Relaxed structures from a DFT study of a free-standing (110) film of 8 cation layers cut from cubic (fluorite, Fm-3m) CeO2; with 2 × (O added as a peroxide) on each face per 42 Å² cell

They can include metastable forms, forms that only their symmetry keeps from distorting, and reference structures, such as a clean host or a free molecule. Many lattices were held, and may come from another functional. Learned potentials proposed many of the starting structures, and made any amorphous part.

A film (16 Ce and 36 O atoms), relaxed in r2SCAN+rVV10:
52
Lattice="5.4268 0 0 0 7.6747 0 0 0 30.2" pbc="T T F"
O 0.725 1.909 7.025
O 0.725 5.746 7.024
O 1.227 1.924 8.349
O 1.227 5.756 8.348
Ce 5.274 0 8.389
Ce 5.273 3.838 8.389
O 3.992 1.915 8.51
O 3.992 5.758 8.51
O 1.269 3.836 10.225
O 1.271 7.673 10.221
O 4.01 -0.001 10.329
Ce 2.703 1.916 10.285
O 4.01 3.837 10.321
Ce 2.703 5.756 10.285
O 1.352 1.913 12.198
O 4.066 1.923 12.212
Ce 5.415 3.836 12.202
O 4.066 5.749 12.212
O 1.352 5.76 12.198
Ce 5.413 7.674 12.207
O 4.064 -0.001 14.115
Ce 2.706 1.913 14.121
O 1.346 3.836 14.109
O 4.061 3.837 14.137
Ce 2.706 5.76 14.121
O 1.351 7.674 14.129
O 1.347 1.934 16.035
O 4.06 1.891 16.049
Ce 5.416 3.837 16.03
O 1.347 5.74 16.035
O 4.06 5.782 16.049
Ce 0.001 -0.001 16.061
O 1.343 -0.001 17.918
O 4.073 3.837 17.926
O 4.059 0 18.044
Ce 2.699 1.894 17.952
O 1.358 3.836 17.97
Ce 2.699 5.779 17.952
O 1.351 1.843 19.836
Ce 0.023 3.837 19.812
O 1.35 5.831 19.836
O 4.05 1.999 19.922
O 4.05 5.675 19.922
Ce 5.332 0 20.017
O 3.462 0 21.645
O 1.395 3.837 21.56
Ce 2.64 2.014 21.738
Ce 2.64 5.661 21.738
O 4.104 3.837 21.89
O 0.712 0.71 22.199
O 0.712 6.964 22.199
O 3.493 3.838 23.176
